Relaxed structures from a DFT study of Ag at the (21-31) twin boundary in hcp Ru

They can include metastable forms and reference structures, such as a clean host or a free molecule. Learned potentials proposed many of the starting structures, and made any amorphous part.

A periodic cell (AgRu167), relaxed in r2SCAN with the first 24 atoms held:
168
Lattice="8.6692 6.1701 0 -6.474 6.1701 0 0 0 24.8674" pbc="T T T"
Ru -2.416 6.273 0.571
Ru 2.632 6.273 0.571
Ru 7.68 6.273 0.571
Ru -1.919 2.56 0.914
Ru 3.129 2.56 0.914
Ru 1.702 8.73 0.914
Ru -0.534 4.715 1.592
Ru 4.514 4.715 1.592
Ru 3.087 10.885 1.592
Ru 0.551 2.303 1.689
Ru -0.875 8.473 1.689
Ru 4.173 8.473 1.689
Ru -2.361 2.955 23.524
Ru 2.687 2.955 23.524
Ru -3.431 5.287 23.465
Ru 1.617 5.287 23.465
Ru 6.665 5.287 23.465
Ru 1.261 9.125 23.524
Ru 0.234 3.251 24.295
Ru -1.192 9.421 24.295
Ru 3.856 9.421 24.295
Ru -5.105 6.892 24.648
Ru -0.057 6.892 24.648
Ru 4.99 6.892 24.648
Ru -3.015 4.41 2.402
Ru 2.033 4.409 2.403
Ru 0.606 10.58 2.402
Ru -4.114 6.791 2.512
Ru 0.933 6.791 2.512
Ru 5.982 6.791 2.512
Ru -0.158 0.359 3.261
Ru -1.584 6.529 3.261
Ru 3.464 6.528 3.26
Ru -1.242 2.754 3.479
Ru 3.806 2.753 3.478
Ru 2.38 8.924 3.477
Ru 1.279 2.46 4.161
Ru -0.148 8.629 4.16
Ru 4.9 8.63 4.161
Ru -4.859 4.864 4.258
Ru 0.188 4.864 4.258
Ru 5.235 4.864 4.258
Ru -2.336 4.574 4.994
Ru 2.712 4.573 4.995
Ru 1.286 10.744 4.993
Ru -3.402 6.97 5.138
Ru 1.646 6.969 5.136
Ru 6.694 6.97 5.138
Ru 0.548 0.508 5.858
Ru -0.879 6.678 5.856
Ru 4.169 6.679 5.856
Ru -0.528 2.929 6.023
Ru -1.955 9.099 6.021
Ru 3.093 9.099 6.02
Ru 2.002 2.616 6.737
Ru 0.575 8.785 6.732
Ru 5.624 8.786 6.732
Ru -4.128 5.037 6.882
Ru 0.919 5.035 6.881
Ru 5.966 5.036 6.879
Ru -1.602 4.751 7.632
Ru 3.445 4.75 7.631
Ru 2.018 10.921 7.627
Ru -2.658 7.142 7.76
Ru 2.391 7.143 7.757
Ru 7.438 7.143 7.76
Ru -5.19 6.849 8.481
Ru -0.14 6.847 8.474
Ru 4.906 6.848 8.474
Ru 0.198 3.096 8.604
Ru -1.229 9.264 8.597
Ru 3.819 9.268 8.596
Ru -2.299 2.8 9.281
Ru 2.75 2.794 9.284
Ru 1.32 8.973 9.277
Ru -3.432 5.18 9.532
Ru 1.613 5.172 9.533
Ru 6.656 5.177 9.523
Ru -0.919 4.892 10.268
Ru 4.123 4.897 10.265
Ru 3.094 7.283 10.346
Ru 2.698 11.062 10.26
Ru -0.533 1.109 10.367
Ru -1.956 7.28 10.358
Ru -4.463 7.052 11.031
Ru 0.588 7.062 11.011
Ru 5.628 7.052 11.025
Ru 0.946 3.203 11.099
Ru -0.486 9.388 11.087
Ru 4.56 9.392 11.084
Ru -1.67 2.929 11.852
Ru 3.396 2.923 11.864
Ru 1.97 9.081 11.854
Ru 7.273 5.425 12.193
Ru -2.796 5.459 12.224
Ru 2.257 5.463 12.196
Ru -5.532 5.976 12.945
Ru -0.438 6.109 12.988
Ru 4.614 6.061 13.014
Ru 0.428 3.756 13.313
Ru 4.107 9.752 13.345
Ru -0.932 9.781 13.35
Ru -1.019 1.439 13.965
Ru -2.268 7.62 14.027
Ru 2.722 7.62 14.03
Ru -1.997 3.856 14.125
Ru 3.082 3.916 14.108
Ru 1.639 10.03 14.116
Ag 1.588 1.763 14.717
Ru 0.167 7.942 14.843
Ru 5.189 7.921 14.849
Ru -3.763 5.504 14.939
Ru 6.312 5.546 14.96
Ru 1.263 5.568 14.966
Ru -1.278 5.815 15.697
Ru 3.784 5.819 15.708
Ru 2.335 11.977 15.687
Ru -0.209 3.434 15.896
Ru -1.617 9.587 15.918
Ru 3.44 9.59 15.922
Ru -2.708 3.71 16.608
Ru 2.345 3.733 16.607
Ru 0.923 9.899 16.593
Ru -3.012 7.463 16.71
Ru 2.002 7.489 16.702
Ru 7.065 7.48 16.695
Ru -0.517 7.769 17.437
Ru 4.534 7.771 17.438
Ru 0.899 1.605 17.482
Ru -4.505 5.382 17.567
Ru 0.545 5.374 17.573
Ru 5.598 5.374 17.579
Ru 3.071 5.65 18.291
Ru -1.972 5.663 18.3
Ru 1.647 11.834 18.293
Ru 4.157 3.24 18.459
Ru -0.905 3.257 18.463
Ru 2.727 9.417 18.463
Ru -3.429 3.558 19.169
Ru 1.623 3.555 19.169
Ru 0.196 9.725 19.171
Ru -3.763 7.308 19.33
Ru 1.282 7.306 19.319
Ru 6.326 7.309 19.318
Ru 0.185 1.428 20.05
Ru -1.247 7.595 20.071
Ru 3.801 7.593 20.075
Ru -5.237 5.201 20.197
Ru -0.192 5.202 20.202
Ru 4.855 5.201 20.196
Ru -2.706 5.491 20.917
Ru 2.343 5.495 20.918
Ru 7.389 5.496 20.917
Ru -1.618 3.075 21.034
Ru 3.428 3.08 21.038
Ru 2.001 9.247 21.035
Ru 0.879 3.373 21.723
Ru -0.546 9.545 21.719
Ru 4.499 9.543 21.722
Ru -4.461 7.162 21.969
Ru 0.589 7.164 21.972
Ru 5.637 7.162 21.971
Ru -0.502 1.276 22.704
Ru -1.928 7.447 22.7
Ru 3.121 7.447 22.697
Ru -0.888 5.061 22.799
Ru 4.159 5.062 22.8
Ru 2.733 11.232 22.797

A periodic cell (AgRu167), relaxed in r2SCAN with the first 24 atoms held:
168
Lattice="8.6692 6.1701 0 -6.474 6.1701 0 0 0 24.8674" pbc="T T T"
Ru -2.416 6.273 0.571
Ru 2.632 6.273 0.571
Ru 7.68 6.273 0.571
Ru -1.919 2.56 0.914
Ru 3.129 2.56 0.914
Ru 1.702 8.73 0.914
Ru -0.534 4.715 1.592
Ru 4.514 4.715 1.592
Ru 3.087 10.885 1.592
Ru 0.551 2.303 1.689
Ru -0.875 8.473 1.689
Ru 4.173 8.473 1.689
Ru -2.361 2.955 23.524
Ru 2.687 2.955 23.524
Ru -3.431 5.287 23.465
Ru 1.617 5.287 23.465
Ru 6.665 5.287 23.465
Ru 1.261 9.125 23.524
Ru 0.234 3.251 24.295
Ru -1.192 9.421 24.295
Ru 3.856 9.421 24.295
Ru -5.105 6.892 24.648
Ru -0.057 6.892 24.648
Ru 4.99 6.892 24.648
Ru -3.017 4.411 2.402
Ru 2.031 4.41 2.399
Ru 0.606 10.581 2.402
Ru -4.116 6.794 2.51
Ru 0.934 6.791 2.513
Ru 5.979 6.792 2.513
Ru -0.162 0.359 3.257
Ru -1.585 6.529 3.256
Ru 3.464 6.532 3.262
Ru -1.242 2.755 3.477
Ru 3.804 2.755 3.476
Ru 2.378 8.924 3.479
Ru 1.278 2.461 4.172
Ru -0.153 8.632 4.163
Ru 4.898 8.634 4.157
Ru -4.864 4.865 4.257
Ru 0.188 4.866 4.257
Ru 5.232 4.864 4.257
Ru -2.34 4.575 4.996
Ru 2.714 4.573 4.998
Ru 1.28 10.747 4.991
Ru -3.401 6.969 5.134
Ru 1.639 6.975 5.141
Ru 6.688 6.973 5.132
Ru 0.544 0.513 5.863
Ru -0.875 6.674 5.854
Ru 4.165 6.672 5.87
Ru -0.539 2.933 6.022
Ru -1.961 9.098 6.03
Ru 3.091 9.103 6.02
Ru 1.982 2.613 6.693
Ru 0.576 8.792 6.728
Ru 5.619 8.791 6.733
Ru -4.132 5.037 6.881
Ru 0.914 5.033 6.887
Ru 5.973 5.037 6.879
Ru -1.613 4.747 7.623
Ru 3.448 4.794 7.6
Ru 2.02 10.94 7.637
Ru -2.627 7.104 7.737
Ru 2.38 7.157 7.764
Ru 7.419 7.153 7.761
Ru -5.226 6.826 8.464
Ru 4.894 6.848 8.482
Ru -0.152 6.86 8.482
Ru 0.139 3.122 8.607
Ru -1.168 9.265 8.571
Ru 3.814 9.277 8.6
Ru -2.318 2.811 9.289
Ag 2.753 2.806 9.259
Ru 1.323 8.978 9.287
Ru -3.452 5.205 9.544
Ru 6.651 5.187 9.536
Ru 1.584 5.227 9.564
Ru -0.926 4.897 10.274
Ru 4.146 4.947 10.307
Ru 2.688 11.074 10.271
Ru -0.548 1.119 10.357
Ru -1.928 7.256 10.38
Ru 3.074 7.31 10.375
Ru 5.612 7.058 11.02
Ru 0.917 3.221 11.118
Ru -4.487 7.079 11.069
Ru 0.577 7.059 11.053
Ru -0.501 9.392 11.082
Ru 4.556 9.406 11.089
Ru -1.663 2.919 11.872
Ru 3.381 2.936 11.864
Ru 1.95 9.108 11.871
Ru -2.798 5.448 12.225
Ru 2.259 5.461 12.222
Ru 7.288 5.468 12.222
Ru -5.484 6.052 13.009
Ru -0.44 6.072 13.018
Ru 4.619 6.057 13.023
Ru 0.488 3.629 13.361
Ru -0.91 9.774 13.354
Ru 4.125 9.771 13.358
Ru -0.883 1.459 14.033
Ru -2.312 7.631 14.038
Ru 2.737 7.63 14.034
Ru -1.981 3.871 14.132
Ru 3.079 3.867 14.121
Ru 1.654 10.045 14.129
Ru 1.593 1.762 14.838
Ru 0.171 7.931 14.845
Ru 5.219 7.929 14.845
Ru -3.784 5.55 14.952
Ru 1.268 5.55 14.954
Ru 6.319 5.551 14.954
Ru -1.265 5.815 15.702
Ru 3.785 5.812 15.698
Ru 2.36 11.984 15.703
Ru -0.178 3.416 15.918
Ru -1.605 9.587 15.915
Ru 3.444 9.589 15.92
Ru -2.698 3.713 16.603
Ru 2.348 3.712 16.599
Ru 0.923 9.882 16.601
Ru -3.035 7.477 16.698
Ru 2.015 7.478 16.698
Ru 7.062 7.478 16.7
Ru 0.916 1.598 17.434
Ru -0.511 7.769 17.433
Ru 4.539 7.767 17.434
Ru -4.494 5.373 17.58
Ru 0.555 5.372 17.578
Ru 5.602 5.371 17.578
Ru -1.968 5.662 18.297
Ru 3.079 5.662 18.297
Ru 1.653 11.832 18.298
Ru -0.891 3.242 18.464
Ru 4.157 3.242 18.461
Ru 2.731 9.412 18.462
Ru -3.422 3.553 19.174
Ru 1.626 3.554 19.172
Ru 0.199 9.724 19.173
Ru -3.764 7.306 19.321
Ru 1.283 7.306 19.321
Ru 6.331 7.306 19.321
Ru 0.183 1.42 20.071
Ru -1.243 7.59 20.071
Ru 3.804 7.59 20.071
Ru -5.237 5.198 20.199
Ru -0.189 5.198 20.199
Ru 4.859 5.198 20.198
Ru -2.705 5.492 20.916
Ru 2.343 5.493 20.916
Ru 7.391 5.492 20.916
Ru -1.617 3.075 21.035
Ru 3.431 3.075 21.035
Ru 2.005 9.245 21.036
Ru 0.881 3.372 21.719
Ru -0.545 9.541 21.72
Ru 4.503 9.541 21.72
Ru -4.458 7.162 21.971
Ru 0.59 7.161 21.971
Ru 5.638 7.161 21.971
Ru -0.5 1.277 22.7
Ru -1.926 7.446 22.7
Ru 3.121 7.446 22.7
Ru -0.888 5.06 22.799
Ru 4.159 5.06 22.799
Ru 2.733 11.231 22.799

A slab (AgRu167, net moment 8.2 μB), relaxed in r2SCAN with the first 24 atoms held:
168
Lattice="8.6692 6.1701 0 -6.474 6.1701 0 0 0 36.56" pbc="T T F"
Ru -3.426 5.297 16.71
Ru 1.621 5.297 16.71
Ru 6.669 5.297 16.71
Ru -2.357 2.965 16.772
Ru 2.691 2.965 16.772
Ru 1.265 9.135 16.772
Ru 0.242 3.263 17.549
Ru -1.184 9.433 17.549
Ru 3.864 9.433 17.549
Ru -5.107 6.9 17.895
Ru -0.059 6.9 17.895
Ru 4.989 6.9 17.895
Ru -2.416 6.271 18.692
Ru 2.632 6.271 18.692
Ru 7.679 6.271 18.692
Ru -1.924 2.556 19.03
Ru 3.123 2.556 19.03
Ru 1.697 8.726 19.03
Ru -0.541 4.71 19.712
Ru 4.506 4.71 19.712
Ru 3.08 10.88 19.712
Ru 0.541 2.297 19.809
Ru -0.885 8.467 19.809
Ru 4.162 8.467 19.809
Ru -5.607 5.982 6.497
Ru -0.56 5.982 6.497
Ru 4.488 5.982 6.497
Ru 0.575 3.576 6.624
Ru -0.851 9.746 6.624
Ru 4.197 9.746 6.624
Ru -1.929 3.941 7.256
Ru 3.118 3.941 7.256
Ru 1.692 10.111 7.256
Ru -0.891 1.531 7.42
Ru -2.317 7.701 7.421
Ru 2.73 7.701 7.42
Ru 1.646 1.752 8.11
Ru 0.22 7.923 8.11
Ru 5.267 7.923 8.11
Ru -3.785 5.565 8.199
Ru 1.263 5.565 8.199
Ru 6.31 5.565 8.199
Ru -1.263 5.819 8.944
Ru 3.785 5.819 8.944
Ru 2.359 11.989 8.944
Ru -0.165 3.411 9.081
Ru -1.591 9.581 9.081
Ru 3.457 9.581 9.081
Ru -2.7 3.725 9.815
Ru 2.347 3.725 9.815
Ru 0.921 9.895 9.815
Ru -3.04 7.486 9.979
Ru 2.008 7.486 9.979
Ru 7.055 7.486 9.979
Ru 0.909 1.616 10.702
Ru -0.517 7.786 10.702
Ru 4.53 7.786 10.702
Ru -4.491 5.386 10.828
Ru 0.556 5.386 10.828
Ru 5.604 5.386 10.828
Ru -1.967 5.671 11.559
Ru 3.081 5.671 11.559
Ru 1.655 11.841 11.559
Ru -0.89 3.261 11.707
Ru 4.158 3.26 11.707
Ru 2.732 9.431 11.707
Ru -3.419 3.568 12.402
Ru 1.629 3.568 12.402
Ru 0.202 9.738 12.402
Ru -3.765 7.316 12.572
Ru 1.283 7.316 12.572
Ru 6.331 7.316 12.572
Ru 0.184 1.429 13.315
Ru -1.242 7.599 13.315
Ru 3.806 7.599 13.315
Ru -5.232 5.205 13.444
Ru -0.184 5.205 13.444
Ru 4.863 5.205 13.444
Ru -2.7 5.505 14.168
Ru 2.347 5.504 14.168
Ru 7.395 5.504 14.168
Ru -1.617 3.084 14.281
Ru 3.431 3.084 14.281
Ru 2.005 9.254 14.281
Ru 0.882 3.382 14.972
Ru -0.545 9.553 14.972
Ru 4.503 9.552 14.972
Ru -4.456 7.173 15.224
Ru 0.592 7.173 15.223
Ru 5.639 7.173 15.223
Ru -0.496 1.285 15.957
Ru -0.884 5.07 16.049
Ru 4.163 5.07 16.049
Ru -1.922 7.455 15.957
Ru 3.125 7.455 15.956
Ru 2.737 11.24 16.049
Ru -3.024 4.407 20.518
Ru 2.024 4.407 20.521
Ru 0.597 10.576 20.518
Ru -4.124 6.787 20.628
Ru 0.923 6.786 20.632
Ru 5.971 6.785 20.627
Ru -0.169 0.356 21.377
Ru -1.594 6.525 21.378
Ru 3.453 6.525 21.376
Ru -1.253 2.75 21.594
Ru 3.794 2.748 21.593
Ru 2.367 8.918 21.594
Ru 1.264 2.455 22.278
Ru -0.16 8.624 22.278
Ru 4.887 8.623 22.277
Ru -4.869 4.86 22.371
Ru 0.178 4.86 22.372
Ru 5.226 4.862 22.368
Ru -2.345 4.566 23.112
Ru 2.699 4.566 23.115
Ru 1.276 10.737 23.109
Ru -3.41 6.968 23.257
Ru 1.637 6.968 23.259
Ru 6.686 6.97 23.262
Ru 0.54 0.504 23.979
Ru -0.884 6.671 23.983
Ru 4.159 6.674 23.979
Ru 3.083 9.097 24.148
Ru -0.539 2.928 24.151
Ru -1.965 9.094 24.151
Ru 1.989 2.623 24.858
Ru 0.565 8.791 24.857
Ru 5.609 8.796 24.862
Ru -4.138 5.031 24.988
Ru 0.919 5.035 25.029
Ru 5.958 5.032 24.99
Ru -1.615 4.743 25.732
Ru 3.439 4.741 25.736
Ru 2.013 10.909 25.73
Ru -2.685 7.145 25.857
Ru 2.372 7.139 25.875
Ru 7.412 7.144 25.862
Ru -5.204 6.843 26.578
Ru 4.895 6.844 26.571
Ru -0.167 6.855 26.592
Ru 0.18 3.084 26.749
Ru -1.25 9.258 26.745
Ru 3.792 9.24 26.756
Ru -2.337 2.775 27.479
Ru 2.713 2.783 27.464
Ru 1.278 8.949 27.479
Ru -3.429 5.172 27.611
Ru 1.609 5.179 27.606
Ru 6.663 5.188 27.603
Ru 4.159 4.9 28.343
Ru -0.89 4.919 28.358
Ru -1.968 7.275 28.436
Ru 3.11 7.293 28.436
Ru 2.705 11.098 28.354
Ru -0.505 1.135 28.462
Ru -4.475 7.029 29.136
Ru 0.511 7.105 29.131
Ru 5.61 7.06 29.132
Ru 0.936 3.222 29.3
Ru -0.494 9.496 29.307
Ru 4.57 9.469 29.3
Ru -1.624 2.932 29.947
Ru 3.47 2.872 29.919
Ru 2.017 9.108 29.925
Ru -2.711 5.346 30.063
Ru 7.358 5.354 30.065
Ag 2.326 5.44 30.385

A slab (AgRu168, net moment 9.3 μB), relaxed in r2SCAN with the first 24 atoms held:
169
Lattice="8.6692 6.1701 0 -6.474 6.1701 0 0 0 36.56" pbc="T T F"
Ru -3.426 5.297 16.71
Ru 1.621 5.297 16.71
Ru 6.669 5.297 16.71
Ru -2.357 2.965 16.772
Ru 2.691 2.965 16.772
Ru 1.265 9.135 16.772
Ru 0.242 3.263 17.549
Ru -1.184 9.433 17.549
Ru 3.864 9.433 17.549
Ru -5.107 6.9 17.895
Ru -0.059 6.9 17.895
Ru 4.989 6.9 17.895
Ru -2.416 6.271 18.692
Ru 2.632 6.271 18.692
Ru 7.679 6.271 18.692
Ru -1.924 2.556 19.03
Ru 3.123 2.556 19.03
Ru 1.697 8.726 19.03
Ru -0.541 4.71 19.712
Ru 4.506 4.71 19.712
Ru 3.08 10.88 19.712
Ru 0.541 2.297 19.809
Ru -0.885 8.467 19.809
Ru 4.162 8.467 19.809
Ag 1.945 5.777 5.487
Ru -5.604 5.985 6.493
Ru -0.633 5.979 6.485
Ru 4.549 6.005 6.483
Ru 0.553 3.567 6.602
Ru -0.849 9.752 6.619
Ru 4.199 9.755 6.622
Ru 3.113 3.921 7.238
Ru -1.938 3.935 7.261
Ru 1.694 10.113 7.257
Ru -0.892 1.529 7.423
Ru -2.321 7.701 7.421
Ru 2.742 7.708 7.401
Ru 1.643 1.76 8.103
Ru 0.217 7.925 8.11
Ru 5.266 7.917 8.112
Ru -3.783 5.569 8.203
Ru 1.236 5.564 8.218
Ru 6.329 5.56 8.224
Ru 3.787 5.816 8.929
Ru 2.363 11.988 8.945
Ru -1.274 5.823 8.957
Ru -0.168 3.412 9.085
Ru -1.591 9.584 9.081
Ru 3.461 9.583 9.084
Ru -2.702 3.726 9.821
Ru 2.352 3.728 9.81
Ru 0.925 9.888 9.816
Ru -3.045 7.493 9.981
Ru 2.011 7.486 9.972
Ru 7.057 7.486 9.982
Ru 0.908 1.618 10.702
Ru -0.517 7.788 10.696
Ru 4.529 7.784 10.7
Ru -4.491 5.388 10.83
Ru 0.559 5.383 10.815
Ru 5.604 5.384 10.827
Ru -1.966 5.672 11.559
Ru 3.082 5.671 11.553
Ru 1.656 11.841 11.56
Ru -0.889 3.261 11.708
Ru 4.157 3.262 11.706
Ru 2.733 9.43 11.707
Ru -3.419 3.569 12.403
Ru 1.627 3.571 12.403
Ru 0.203 9.738 12.402
Ru -3.766 7.316 12.572
Ru 1.284 7.315 12.569
Ru 6.33 7.315 12.572
Ru 0.183 1.429 13.316
Ru -1.242 7.6 13.315
Ru 3.806 7.599 13.315
Ru -5.233 5.206 13.444
Ru -0.185 5.207 13.449
Ru 4.863 5.205 13.444
Ru -2.7 5.504 14.167
Ru 2.347 5.505 14.167
Ru 7.395 5.504 14.168
Ru -1.617 3.085 14.281
Ru 3.431 3.085 14.281
Ru 2.004 9.253 14.28
Ru 0.882 3.382 14.97
Ru -0.545 9.553 14.971
Ru 4.503 9.552 14.972
Ru -4.456 7.173 15.223
Ru 0.592 7.173 15.221
Ru 5.639 7.173 15.223
Ru -0.496 1.286 15.955
Ru -0.885 5.069 16.048
Ru 4.163 5.07 16.048
Ru -1.922 7.455 15.955
Ru 3.125 7.455 15.956
Ru 2.737 11.24 16.049
Ru -3.024 4.407 20.518
Ru 2.024 4.407 20.518
Ru 0.597 10.577 20.518
Ru -4.125 6.786 20.627
Ru 0.923 6.786 20.627
Ru 5.971 6.786 20.627
Ru -0.169 0.356 21.377
Ru -1.595 6.525 21.377
Ru 3.452 6.526 21.377
Ru -1.253 2.749 21.593
Ru 3.794 2.749 21.593
Ru 2.368 8.919 21.593
Ru 1.266 2.454 22.278
Ru -0.16 8.624 22.278
Ru 4.888 8.624 22.278
Ru -4.869 4.862 22.37
Ru 0.179 4.862 22.37
Ru 5.226 4.862 22.37
Ru -2.346 4.566 23.111
Ru 2.702 4.566 23.112
Ru 1.276 10.736 23.112
Ru -3.411 6.968 23.261
Ru 1.637 6.968 23.261
Ru 6.685 6.968 23.261
Ru 0.539 0.504 23.982
Ru -0.888 6.674 23.982
Ru 4.16 6.674 23.982
Ru -0.538 2.925 24.152
Ru -1.965 9.095 24.153
Ru 3.083 9.095 24.152
Ru 1.99 2.623 24.86
Ru 0.563 8.793 24.86
Ru 5.611 8.793 24.86
Ru -4.138 5.031 24.992
Ru 0.91 5.031 24.992
Ru 5.958 5.031 24.992
Ru -1.613 4.742 25.731
Ru 3.435 4.742 25.731
Ru 2.008 10.912 25.731
Ru -2.683 7.146 25.862
Ru 2.365 7.146 25.862
Ru 7.413 7.146 25.862
Ru -5.206 6.845 26.582
Ru -0.158 6.845 26.582
Ru 4.89 6.845 26.582
Ru 0.179 3.086 26.747
Ru -1.247 9.256 26.747
Ru 3.801 9.256 26.747
Ru -2.333 2.772 27.479
Ru 2.715 2.772 27.479
Ru 1.288 8.942 27.479
Ru -3.43 5.179 27.615
Ru 1.618 5.179 27.615
Ru 6.666 5.179 27.616
Ru -0.52 1.114 28.45
Ru -0.904 4.925 28.359
Ru 4.144 4.925 28.359
Ru -1.946 7.284 28.45
Ru 3.101 7.284 28.45
Ru 2.718 11.095 28.359
Ru -4.483 7.059 29.141
Ru 0.565 7.058 29.141
Ru 5.612 7.058 29.141
Ru 0.951 3.299 29.303
Ru -0.476 9.469 29.302
Ru 4.572 9.469 29.302
Ru -1.595 2.935 29.937
Ru 3.453 2.935 29.937
Ru 2.026 9.105 29.937
Ru -2.725 5.342 30.063
Ru 2.322 5.341 30.063
Ru 7.37 5.342 30.063

A slab (AgRu167, net moment 7.8 μB), relaxed in r2SCAN with the first 24 atoms held:
168
Lattice="8.6692 6.1701 0 -6.474 6.1701 0 0 0 36.56" pbc="T T F"
Ru -3.426 5.297 16.71
Ru 1.621 5.297 16.71
Ru 6.669 5.297 16.71
Ru -2.357 2.965 16.772
Ru 2.691 2.965 16.772
Ru 1.265 9.135 16.772
Ru 0.242 3.263 17.549
Ru -1.184 9.433 17.549
Ru 3.864 9.433 17.549
Ru -5.107 6.9 17.895
Ru -0.059 6.9 17.895
Ru 4.989 6.9 17.895
Ru -2.416 6.271 18.692
Ru 2.632 6.271 18.692
Ru 7.679 6.271 18.692
Ru -1.924 2.556 19.03
Ru 3.123 2.556 19.03
Ru 1.697 8.726 19.03
Ru -0.541 4.71 19.712
Ru 4.506 4.71 19.712
Ru 3.08 10.88 19.712
Ru 0.541 2.297 19.809
Ru -0.885 8.467 19.809
Ru 4.162 8.467 19.809
Ru -5.607 5.982 6.497
Ru -0.559 5.982 6.497
Ru 4.488 5.982 6.497
Ru 0.575 3.576 6.624
Ru -0.851 9.746 6.624
Ru 4.197 9.746 6.624
Ru -1.929 3.941 7.256
Ru 3.119 3.941 7.256
Ru 1.692 10.111 7.256
Ru -0.891 1.531 7.421
Ru -2.317 7.701 7.42
Ru 2.73 7.701 7.421
Ru 1.646 1.753 8.11
Ru 0.22 7.923 8.11
Ru 5.267 7.923 8.11
Ru -3.785 5.565 8.199
Ru 1.263 5.565 8.199
Ru 6.31 5.565 8.199
Ru -1.262 5.819 8.944
Ru 3.785 5.819 8.944
Ru 2.359 11.989 8.944
Ru -0.165 3.411 9.081
Ru -1.591 9.581 9.081
Ru 3.457 9.581 9.081
Ru -2.7 3.725 9.815
Ru 2.347 3.725 9.815
Ru 0.921 9.895 9.815
Ru -3.04 7.487 9.979
Ru 2.008 7.486 9.979
Ru 7.055 7.486 9.979
Ru 0.909 1.616 10.702
Ru -0.517 7.786 10.703
Ru 4.53 7.786 10.702
Ru -4.491 5.386 10.828
Ru 0.556 5.386 10.828
Ru 5.604 5.386 10.828
Ru -1.967 5.671 11.559
Ru 3.081 5.671 11.559
Ru 1.655 11.841 11.559
Ru -0.89 3.261 11.707
Ru 4.158 3.261 11.707
Ru 2.732 9.431 11.707
Ru -3.419 3.568 12.402
Ru 1.629 3.568 12.402
Ru 0.202 9.738 12.402
Ru -3.765 7.316 12.572
Ru 1.283 7.316 12.572
Ru 6.331 7.316 12.572
Ru 0.184 1.429 13.315
Ru -1.242 7.599 13.315
Ru 3.806 7.599 13.315
Ru -5.232 5.205 13.444
Ru -0.184 5.205 13.444
Ru 4.863 5.206 13.444
Ru -2.7 5.505 14.168
Ru 2.347 5.504 14.168
Ru 7.395 5.504 14.168
Ru -1.617 3.084 14.281
Ru 3.431 3.084 14.281
Ru 2.004 9.254 14.281
Ru 0.882 3.382 14.972
Ru -0.545 9.553 14.972
Ru 4.503 9.552 14.972
Ru -4.456 7.173 15.224
Ru 0.592 7.173 15.223
Ru 5.639 7.173 15.224
Ru -0.496 1.285 15.956
Ru -0.884 5.07 16.049
Ru 4.163 5.07 16.049
Ru -1.922 7.455 15.957
Ru 3.125 7.455 15.956
Ru 2.737 11.24 16.049
Ru -3.025 4.407 20.516
Ru 2.023 4.406 20.519
Ru 0.597 10.577 20.518
Ru -4.126 6.786 20.629
Ru 0.922 6.785 20.626
Ru 5.97 6.785 20.626
Ru -0.169 0.356 21.38
Ru -1.597 6.525 21.375
Ru 3.451 6.525 21.379
Ru -1.254 2.748 21.593
Ru 3.793 2.748 21.595
Ru 2.368 8.919 21.593
Ru 1.265 2.453 22.28
Ru -0.161 8.624 22.276
Ru 4.886 8.622 22.279
Ru -4.869 4.861 22.367
Ru 0.178 4.861 22.369
Ru 5.226 4.861 22.37
Ru -2.347 4.565 23.11
Ru 2.699 4.564 23.111
Ru 1.276 10.736 23.11
Ru -3.413 6.972 23.264
Ru 1.634 6.968 23.261
Ru 6.681 6.968 23.26
Ru 0.535 0.503 23.977
Ru -0.892 6.673 23.981
Ru 4.16 6.676 23.981
Ru -0.535 2.924 24.155
Ru -1.963 9.092 24.151
Ru 3.082 9.094 24.151
Ru 1.993 2.621 24.894
Ru 0.562 8.796 24.86
Ru 5.607 8.793 24.858
Ru -4.138 5.032 24.987
Ru 0.907 5.032 24.987
Ru 5.955 5.03 24.991
Ru -1.615 4.744 25.729
Ru 3.438 4.737 25.727
Ru 2.006 10.912 25.724
Ru -2.683 7.144 25.873
Ru 2.359 7.144 25.861
Ru 7.406 7.146 25.855
Ru -5.213 6.84 26.584
Ru 4.885 6.83 26.599
Ru -0.166 6.851 26.572
Ru 3.802 9.252 26.744
Ru 0.167 3.084 26.75
Ru -1.261 9.262 26.753
Ru -2.336 2.77 27.477
Ru 2.705 2.782 27.467
Ru 1.293 8.947 27.468
Ru -3.436 5.175 27.605
Ru 1.618 5.184 27.585
Ru 6.665 5.179 27.619
Ru 4.129 4.917 28.346
Ru -0.542 1.115 28.443
Ru -0.9 4.927 28.352
Ru 3.107 7.28 28.444
Ru 2.726 11.107 28.35
Ru -1.921 7.294 28.455
Ru -4.528 7.028 29.127
Ru 0.566 7.056 29.13
Ru 5.615 7.06 29.155
Ru 0.962 3.369 29.319
Ru -0.411 9.457 29.263
Ru 4.573 9.476 29.305
Ru -1.594 2.943 29.932
Ru 2.063 9.101 29.934
Ru 2.223 5.324 30.046
Ru 7.382 5.345 30.064
Ru -2.732 5.361 30.051
Ag 3.52 2.83 30.334
